First-principles data

[DFT (r2SCAN)] RhLaGe (space group P4/nmm, tetragonal): net magnetization = 0.00 μB/atom
[DFT (r2SCAN)] dicalcium ruthenate (001) (space group Pbca, orthorhombic): specific surface energy = 0.83 J/m^2
[band alignment in G0W0 (on r2SCAN's bands)] BeBa2S2F2 (110) (space group Ibam, orthorhombic): E_vac − E_VBM (G0W0, lowest-energy surface) = 4.96 eV, E_vac − E_CBM (G0W0, most stable face) = -0.60 eV
[r2SCAN+rVV10] BiSnZnSb (space group R3m, rhombohedral), H_i defect: binding energy (BE) of one additional H atom = -0.83 eV, effective volume of one added hydrogen atom = 13.8 Å3, net cell magnetic moment change ΔM for one added H atom = 0.00 Bohr magnetons
[DFT (r2SCAN)] Nb4W2AuHg (space group Pmma): bulk modulus B = 192 GPa
[hybrid DFT (HSE06)] In3AsSe3 (space group Cm): calculated smallest direct gap = 0.93 eV
[DFT (r2SCAN)] ZnCsP (11-22) (space group P6_3/mmc, hexagonal): specific surface energy = 0.33 J/m^2
[r2SCAN+rVV10] caesium metaborate (space group Pnma, orthorhombic): bulk modulus B = 39 GPa